BN [F-43m], interstitial Mo, in the lowest form on its migration path | HSE06 (remark: a rival form or path lies close; not checked against measurements) | relaxation volume (charge +2, Fermi level at the valence band top) 24.0 Å³ | relaxation volume (charge +2, Fermi level at the conduction band bottom) 25.0 Å³
surface-fluorinated monoclinic HfO₂(-111) (F coverage: 18.3 atoms/nm²), reaction HfCl2* + F* + HCl(g) → HfCl3* + HF(g) at a top Hf atom (originally bonded to 6 F; already out on the surface, 6.3 Å from its lattice site), with surface reconstruction, 1.31 nm² surface cell | rev-vdW-DF2//r2SCAN+rVV10 (remark: not checked against measurements; the surface has many rebuilt forms, and lower ones may exist; the surface is metastable, as it has a lower form) | reaction energy of the ligand's uptake 0.27 eV
perovskite BaTiO₃ with 1 K at Ba sites and 1 Nb at Ti sites among 8 formula units, quasi-random site occupation (one cell), zero-stress geometry | PBEsol (remark: not checked against measurements) | energy relative to 0.875 perovskite BaTiO3 + 0.125 perovskite KNbO3 18.7 meV per formula unit
surface-fluorinated (-111)-oriented monoclinic HfO₂ (fluorine areal density 18.3 nm⁻²), O atom (bonded to H and C; donating an H bond to F) of intact adsorbed EtCOOH, at a coverage of 0.76/nm² | HSE06 ΔSCF on r2SCAN+rVV10 geometries (remark: not checked against measurements; the surface is metastable, as it has a lower form; a bond of the surface opens) | core-level O 1s binding-energy shift (relative to O bonded to H and C in gaseous EtCOOH) 0.46 eV
F/ZrN(100) with 9.5 F atoms nm⁻² adsorbed on the originally clean surface, removal of one surface atom as ZrF(g), surface area of 0.84 nm² per cell | RPBE//r2SCAN+rVV10 (remark: not checked against measurements; a rebuilt layer, which a real surface needn't reach; an upper bound; its electronic state is in doubt) | removal energy (at the easiest site found, with any ligands taken from the surface) 6.81 eV
InMe3 adsorbed on AlN(0001), with OH on three in four of the top Al atoms and H2O on the rest, coverage 1.00 per nm², intact | r2SCAN+rVV10 (remark: not checked against measurements; the slab has an unscreened polarization field; the surface is metastable, as it has a lower form; a bond of the surface opens) | adsorption energy (negative if bound) -1.01 eV
oxidative attack of aqueous ClO⁻ on the Ge–Si bond of the GeH(SiH₃)₂–SiH₃ cluster model of SiGe, 3 additional explicit water molecules, 1 M etchant, stepwise oxidation | ωB97M-V/SMD//B3LYP-D4 (remark: this method missed its lab check; only the oxidant's O transfer was searched, and its Cl transfer may be much faster; ωB97M-V's barriers for Ge and SiGe are far above those from measured etch rates) | Gibbs energy barrier at 25 °C (largest rise from the reactants or any minimum reached first) 51.5 kJ/mol | log10 of the Eyring rate per bond in s⁻¹ (25 °C, 1 mol/L of etchant) 3.8 | log10 of the second-order Eyring rate constant per bond in L mol⁻¹ s⁻¹ (25 °C, dilute limit) 3.8
amorphous In-Ga-Zn oxide (In:Ga:Zn = 1:3:6), O atom (bonded to 4 Zn; 2.71 Å from the defect) at an O vacancy holding two H (charge +2; as one H on metal and a hydroxyl; the missing O was bonded to 3 In and 1 Zn; nearest metals In at 2.2 Å, In at 2.4 Å, Zn at 2.5 Å, In at 3.1 Å and In at 3.2 Å) | LAK on r2SCAN geometries (remark: such values missed their lab check; a learned potential made the glass) | quadrupole coupling C_Q of ¹⁷O 2.41 MHz
otherwise H-covered GaN(0001), strained by −1.5% in its plane, reaction NH3(g) + CH3* → NH2* + CH4(g) (exchange with a surface group; the molecule's H atom bonds to the surface group's C atom, and the rest of the molecule stays on the surface) at a surface Ga atom, H on three top atoms in four, a neighbouring Ga bears H, 1.02 nm² cell | RPBE//r2SCAN+rVV10 (remark: not checked against measurements; includes a rearrangement after desorption) | desorption energy of the gaseous product -0.66 eV
zirconium diffusion along the CSL heterointerface of Rh(111) and O-terminated low-quartz SiO₂(0001), commensurate 13:4 interface supercell, rotated 13.9°, SiO₂ strained -1.5%/-1.5% | r2SCAN (remark: this method missed its lab check; an idealized interface; metastable, as the host can rebuild around the defect) | energy of the pair of substitutional Zr and a vacancy on Rh sites above the most stable state of Zr there 1.28 eV | energy of the Zr interstitial or interstitialcy above the most stable state of Zr there 0.92 eV
N diffusion along the Σ3 (112)[1-10] symmetric tilt grain boundary in fcc Rh | r2SCAN (remark: this method missed its lab check) | migration barrier of the interstitial N (along [1-10]) 0.44 eV | migration barrier of the interstitial N (along [11-1]) 1.44 eV
C on Ga's site with added H near the interface of Al2O3 on cation-terminated In0.5Ga0.5As(001), 2.9 Å deep in In₀.₅Ga₀.₅As, from interface 1 at its cation-terminated top (001) face bordering Al₂O₃ | HSE06 (remark: one site in one model; the defect moves or rebonds away from this site; not checked against measurements) | binding energy (positive if bound) relative to a free H atom (charge +2 before and after) 3.57 eV
wurtzite AlN co-doped with Zn (16.7% of cation sites) and Ti (16.7% of cation sites), (0001)-oriented film at -1% epitaxial strain, biaxial, one Al₃₂Zn₈Ti₈N₄₈ special quasirandom structure, uniform switching through the hexagonal layered (h-BN-type) phase | r2SCAN+rVV10 (remark: not checked against measurements) | switching barrier 401.4 meV per formula unit | energy of the reversed state relative to the start, with the dopants left in place -2.3 meV per formula unit | spontaneous polarization (half the charge switched along c) 133.8 μC/cm²
amorphous GaZnO_x (Ga/Zn = 5/1), Ga atom (neighbours O at 1.87, 1.93, 1.98 and 2.10 Å; H at 1.54 Å; nearest metal Ga at 2.89 Å; 1.54 Å from the defect) at an O vacancy holding one H (charge -1; as H on metal; the missing O was bonded to 3 Ga; nearest metals Ga at 1.6 Å, Ga at 1.7 Å, Ga at 2.2 Å, Ga at 3.2 Å and Ga at 3.3 Å) | LAK on r2SCAN geometries (remark: such values missed their lab check; a learned potential made the glass; metals trap two of the electrons) | quadrupole coupling C_Q of ⁷¹Ga -26.6 MHz | field-gradient asymmetry η 0.30
amorphous Zn₂SiO₄ (a-Zn₂SiO₄) | PBEsol on r2SCAN+rVV10 cells (remark: a learned potential made the glass) | calculated gap with tail states 2.27 eV
OH/Si(111) at 1 ML coverage (one OH atop each surface Si), band of the Mo-O stretch of O bonded to Mo and Si (mixed with the Si-O stretch of O bonded to Mo and Si; bend of OH bonded to Si; one mode per cell) at the reacting site after the step O-H* + MoO2Cl2 → O-MoO2Cl* + HCl, in-plane cell area of 1.2 nm² | rev-vdW-DF2 (remark: an idealized termination; the product may have lower forms) | mean length of the stretching bonds 1.823 Å
tetragonal zirconium trialuminide [No. 139], free-standing 0.71 nm thick (110) film, 5-atomic-layer D023 slab, both terminations Al, 300 K, in-plane current along [1-1-1] | PBEsol on rescaled r2SCAN geometries (remark: not checked against measurements) | ballistic conductance per width (Fermi level shifted by -0.2 eV) 4.99 G₀/nm | ballistic conductance per width (Fermi level shifted by -0.1 eV) 5.05 G₀/nm | ballistic conductance per width (Fermi level shifted by +0.1 eV) 4.01 G₀/nm | ballistic conductance per width (Fermi level shifted by +0.2 eV) 3.39 G₀/nm
supported cluster of 3 palladium atoms on bare β-Si₃N₄(0001), most stable cluster geometry obtained, surface reaction not included | PBEsol (remark: the same calculation in r2SCAN+rVV10 missed its lab check; the surface is metastable, as it has a lower form) | binding energy per atom against isolated adatoms (positive if bound) -0.09 eV | energy to detach one atom as an isolated adatom -0.16 eV | energy per atom relative to the bulk metal 0.01 eV | binding energy per atom against free atoms (positive if bound) 4.43 eV
amorphous InGaO_x (In/Ga = 1/5), O atom (neighbours Ga at 1.82 Å (which has 4 O), Ga at 1.92 Å (5 O), Ga at 2.02 Å (5 O)), quenched sample no. 8, free of defects, convolved with a 1 eV broadening function, energies calibrated on the observed peak of ZnO | r2SCAN with half a core hole (remark: such values missed their lab check; a learned potential made the glass) | onset of the O K-edge absorption (where the cross-section reaches 0.25 Mb) 532.67 eV | centroid of the O K-edge absorption (over 528 to 548 eV) 539.42 eV | peak energy of the O K-edge absorption (1st of 3 peaks) 534.3 eV | peak energy of the O K-edge absorption (2nd of 3 peaks) 539.7 eV | peak energy of the O K-edge absorption (3rd of 3 peaks) 546.0 eV
the reaction CH3N(CH)CH2* → CH3N(CH)CH* + H* on Al/Ru-terminated RuAl(110) | harmonic transition-state theory on RPBE//rev-vdW-DF2 | log10 of the forward rate constant in s⁻¹ (200 °C) 8.1 | log10 of the forward rate constant in s⁻¹ (300 °C) 8.9 | log10 of the forward rate constant in s⁻¹ (400 °C) 9.5 | log10 of the backward rate constant in s⁻¹ (300 °C, per site at unit coverages) 5.0
Hf₀.₂₅Zr₀.₇₅O₂ in the tetragonal P42/nmc structure with Ca replacing 6.25% of the cations, charge-balanced by vacancies on 3.12% of the O sites, stress-free, Zr₂₃Hf₇Ca₂O₆₂ SQS supercell, one configuration | r2SCAN (remark: the same calculation in r2SCAN+rVV10 missed its lab check; the tetragonal cell is distorted, and is tetragonal only on average) | energy relative to the polar Pca21 phase -21.5 meV per formula unit
the aqueous cleavage of the Si-Si bond of SiH2(SiH3)-SiH3 (a cluster model of silicon) by F⁻, 2 further explicit waters, etchant at 1 mol/L, associative path | LC-ωPBE-D3(BJ)/SMD//B3LYP-D4 (remark: this method missed its lab check; the change with temperature is unreliable; rough, as its top isn't a saddle) | log10 of the Eyring rate per bond in s⁻¹ (80 °C, 1 mol/L of etchant) -4.1
amorphous Ta₂O₅ surface with an OH density of 4.7 nm⁻², reaction O-AlEt2* + H2O → O-AlEt(OH)* + C2H6 (co-reactant's ligand exchange; following O-H* + AlEt3 → O-AlEt2* + C2H6; the grafted Al is bonded to one O and one OH of the surface), A = 1.27 nm² per surface cell | HSE06-D3(BJ)//r2SCAN+rVV10 (remark: not checked against measurements; one patch of a glass that a learned potential made) | adsorption energy before reaction (negative if bound) -0.82 eV | reaction energy (from the separated reactants to the separated products) -1.34 eV | reaction energy (from the separated reactants to the adsorbed products, before desorption) -1.75 eV | desorption energy of the gaseous product 0.42 eV
zinc blende ZnSe, point defect Sn_Zn, N↑ − N↓ equivalent to 1 μB at q = +1 and 0 μB at q = 0 | DD-r2SCAN (remark: such barriers missed their lab check, and real ones can be far lower) | Marcus capture barrier (electron capture at charge +1) 0.30 eV | classical capture barrier from the configuration-coordinate curves (hole capture at charge 0) 1.29 eV | Marcus capture barrier (hole capture at charge 0) 0.88 eV
short-circuited capacitor of tetragonal P4mm PbZr₀.₅Ti₀.₅O₃(001) with Rh-terminated RhAl(001) electrodes, 17 cation planes thick, ending in (Zr,Ti)O2, ordered alloy, CsCl-type RhAl strained to fit the film, abrupt single-domain model | LDA on r2SCAN+rVV10 geometries (remark: not checked against measurements; the electrode is strained by up to 5.2%; carriers spilled into the film in r2SCAN+rVV10, so barriers and fields reflect a pinned band edge, not the interface) | out-of-plane electric field in the film (negative if it opposes the polarization) -3.8 MV/cm
amorphous In-Zn oxide (In:Zn = 1:5), O atom (bonded to 2 In and 2 Zn; 3.94 Å from the defect) at interstitial H (charge +1; as a hydroxyl; nearest metals Zn at 2.3 Å, Zn at 2.4 Å, In at 2.5 Å, In at 2.7 Å and Zn at 2.9 Å) | HSE06 on r2SCAN geometries (remark: such values missed their lab check; a learned potential made the glass) | quadrupole coupling C_Q of ¹⁷O 2.48 MHz
cubic ruthenium metal [No. 225], cleavage on the (311) plane, interlayer spacing 1.14 Å at the cleavage plane | r2SCAN (remark: r2SCAN probably overstates the clean faces' magnetism) | traction (at a rigid opening of 0.15 Å) 21.2 GPa | traction (at a rigid opening of 0.3 Å) 33.0 GPa | traction (at a rigid opening of 0.45 Å) 38.4 GPa | traction (at a rigid opening of 0.6 Å) 39.8 GPa | traction (at a rigid opening of 0.8 Å) 38.3 GPa | traction (at a rigid opening of 1.05 Å) 33.5 GPa
aqueous cleavage of the Si-N bond of SiCl(OH)2-NHSiH3 (a cluster model of nitride with leftover Cl) by HF2⁻ with NH4⁺, associative mechanism, 3 additional explicit waters, preformed etchant complex at 1 mol/L | r2SCAN-D4/SMD//B3LYP-D4 (remark: this method missed its lab check; ωB97M-V's Si-N barriers are far below those from measured etch rates) | Gibbs energy barrier at 25 °C (largest rise from the reactants or any minimum reached first) 35.7 kJ/mol | log10 of the Eyring rate per bond in s⁻¹ (25 °C, 1 mol/L of preassociated etchant) 6.5
bare α-Al2O3(0001), etch step COF2(g) → COF (on 1 Al and 1 O) + F (on 1 Al), with the surface's Al-Al, Al-O and Al-O parted (COF2 breaking its C-F bond), 1.37 nm² cell | HSE06-D3(BJ)//r2SCAN+rVV10 (remark: not checked against measurements) | adsorption energy before reaction (negative if bound) -0.88 eV | reaction energy (from the separated reactants to the product) -2.62 eV
gaseous GeH3, name: germyl radical | binary-encounter-Bethe (BEB) theory on G0W0 levels//ωB97X-D3(BJ) (remark: this method missed its lab check) | peak total electron-impact ionization cross section 5.26 Å²
aqueous conversion of [Ge(C6H4NO2)(OH)3(H2O)] (octahedral, singlet, ligand bound by 1 carboxyl O and 1 ring N) to [Ge(C6H4NO2)(OH)3] (trigonal bipyramidal, singlet, ligand bound by 1 carboxyl O and 1 ring N), balanced by liquid water; ligand, in any protonation state: picolinate | ωB97M-V/SMD//B3LYP-D4 with 12 explicit outer waters and a learned potential's vibrations (remark: not checked against measurements; unsure by about 10 kJ/mol) | standard Gibbs energy change at 25 °C 13.0 kJ/mol
shorted capacitor of tetragonal (P4mm) BaTiO3 (001) on SrO-ended SrRuO3(001) and under TiN(001), 17 cation planes thick, ending in TiO2, cubic perovskite SrRuO3 and rock-salt TiN strained to fit the film, abrupt single-domain model, polarized away from the top interface, reached by spontaneous reversal from the opposite polarity, at the interface that the polarization points toward | r2SCAN+rVV10 (remark: not checked against measurements; the top electrode is strained by up to 6.1%) | areal density of contacts from the film's Ti to the electrode's O 6.4 per nm² | shortest length of contacts from the film's Ti to the electrode's O 1.81 Å | mean length of contacts from the film's Ti to the electrode's O 1.81 Å | areal density of contacts from the film's O to the electrode's Sr 25.4 per nm² | shortest length of contacts from the film's O to the electrode's Sr 2.85 Å | mean length of contacts from the film's O to the electrode's Sr 2.85 Å